Calculations on Ba5Zn (C2/m) with r²SCAN yield a nearest neighbours (Ba–Zn) of 3.45 Å and a nearest neighbours (Ba–Ba) of 3.98 Å.